Simulation summary

optB88-vdW predicts that Ru5 Ta2 V1 in Pbam has a density of states within about 0.4 eV of the Fermi level of 0.567 states/eV per atom.